Simulation summary

the gas-phase dissociative electron attachment e⁻ + TiCpMe2 → TiCpMe⁻ + CH3
functional: r2SCAN-D4//ωB97X-D3(BJ)
remark: not checked against measurements; a ground state's spin is unsure
thermodynamic threshold energy at 0 K: 1.97 eV

gas-phase ion-pair formation e⁻ + Ge2 → Ge⁺ + Ge⁻ + e⁻, parent molecule: digermanium
functional: CCSD(T)//ωB97X-D3(BJ)
remark: not checked against measurements
thermodynamic threshold energy at 0 K: 9.22 eV